formula & space group & system & functional & remark & isotropic ⁵⁵Mn hyperfine coupling a [MHz] & axial ⁵⁵Mn hyperfine coupling b (A∥ = a + 2b) [MHz] \\
\hline
monoclinic InGaZnO4 & P2/m & Mn-for-Ga substitution (Mn_{Ga}), Ga and Zn ordered in rows, charge +1, spin 3/2, about Cs symmetry, nucleus: Mn with 5 O at 1.78 to 2.02 Å, part of the defect and with the most spin & PBEsol on HSE06 geometries & transition-metal guests' couplings missed their lab check; the orbital term is left out, and may be large & -109 & -10.5 \\
Si & - & interstitial Mn atom (Mn_{i}), charge +2, spin 5/2, about Td symmetry, nucleus: Mn with 10 Si at 2.48 to 2.77 Å, part of the defect and with the most spin & hybrid DFT (HSE06) & transition-metal guests' couplings missed their lab check; the orbital term is left out, and may be large & -92.4 & 0.00 \\
ZnO & - & Mn-for-Zn substitution (Mn_{Zn}), charge +1, spin 2, about Cs symmetry, nucleus: Mn with 4 O at 1.88 to 1.94 Å, part of the defect and with the most spin & r2SCAN on HSE06 geometries & transition-metal guests' couplings missed their lab check; the orbital term is left out, and may be large & -102 & 22.5 \\